Simulation summary

Q: What does r2SCAN on HSE06 geometries give for C_O in alpha-Al2O3 (charge +3, spin 1/2, about C1 symmetry, nucleus: Al with 5 O at 1.76 to 2.07 Å and 1 C at 2.16 Å, 2.16 Å from the atom with the most spin) (remark: the sign means little, as η is near 1)?
A: The ²⁷Al CQ is 5.36 MHz.

Task: estimate the DD-PBE0 on HSE06 geometries result for interstitial C in wurtzite AlN (P63mc) (charge 0, spin 1, about Cs symmetry, nucleus: Al with 4 N at 1.81 to 1.87 Å, 2.81 Å from the atom with the most spin) (remark: the ground state is unsure).
Answer: ²⁷Al CQ 6.46 MHz and atomic spin population (Voronoi partitioning) 0.043 electrons